ordered AlSb0.875P0.125 [F-43m] by HSE06 hybrid DFT → theoretical E_gap 1.25 eV